1. 2H-WSe2, pair made of N substituting for Se and Re substituting for W (N_Se–Re_W), 2H polytype, lattice fixed to experiment, defect charge 0, point group Cs: RPBE average distance between the defect N atom and 2 neighboring W atoms 2.029 Å